ZrPd2Au (I4/mmm) / r²SCAN-L / calculated band gap E$_{g}$ 0.00 eV